crystal & symmetry & system & functional & result \\
\hline
YCuSnS3 & #11 & +3% biaxial strain in the (001) plane & r2SCAN meta-GGA & calculated direct gap Eg,dir 1.801 eV \\
ZrTiSi2Se2 & #99 & - & PET-MAD-S 1.6 (machine-learned potential) & single-crystal elastic constant C44 84.07 GPa; Poisson's ratio (Hill) 0.199; longitudinal wave velocity of the polycrystalline aggregate 5.517 km/s; transverse acoustic velocity vT in polycrystalline form 3.383 km/s; elastic Debye temperature θD 427.0 K \\
Sr2As2O2Se3 & #12 & - & r2SCAN meta-GGA & E_form -1.59 eV atom⁻¹ \\
ordered GaP0.6As0.4 & #5 & -3% biaxial strain in the (010) plane & GFN1-xTB (tight binding) & strain energy 13.74 meV per atom; half-trace of the in-plane stress tensor (compression negative) -3.313 GPa \\
TiAg & #227 & - & AM05 & magnetic moment 0.39 μB per atom \\
ZrRuFeSn & #216 & - & SevenNet-0 (machine-learned potential) & lowest zone-centre optic mode frequency (negative when imaginary) 76.84 cm-1 \\
Li2GaMnSe4 & #10 & spins alternating (010) planes & r2SCAN meta-GGA & magnetic moment 0.00 μB per atom \\
Cs2LiRhF6 & #164 & -1% uniaxial strain along [11-20] & r2SCAN meta-GGA & calculated band gap Eg 2.81 eV \\